First-principles data

Crystal & Space group & System & Functional & Remark & Result \\
\hline
Zr$_2$GeSiO$_8$ & No. 82 & neutral Ge on the Zr site (site 2 of 2), 24-atom host supercell, chemical potentials taken from the elemental phases & MS2 & doubtful: it includes the strain energy of another functional's geometry & energy of formation 8.72 eV \\
FeYAsS(100) surface & No. 129 & slab thickness = 8.9 Å & PBEsol & - & density of states within about 0.2 eV of the Fermi energy 0.528 states/eV per atom; spin polarization ratio near the Fermi energy -36.44 %; maximum spin magnetic moment on a single atom 2.012 Bohr magnetons \\
theta-Al$_2$O$_3$(001) surface & - & slab thickness = 11.0 Å & LDA & - & ionisation energy 6.88 eV \\
InAl$_4$P$_5$ & No. 8 & - & PBE & - & cell length a 6.842 Å; b lattice parameter 3.960 Å; lattice parameter c 16.31 Å; mass density 2.865 g cm⁻³; average nearest-neighbour interatomic distance 2.394 Å; average bond length from In to its 4 closest atoms 2.516 Å \\